DFT results

Calculations on 1/2⟨111⟩ edge dislocation with an B interstitial in Ta (Im-3m) (b = 1/2⟨111⟩, ξ ∥ ⟨112⟩, (110) glide plane, defect repeated periodically every 8.0 Å along the line) with r2SCAN on PBEsol geometries (remark: this method missed its lab check) yield a defect–dislocation interaction energy, with attraction counted as positive of 0.91 eV.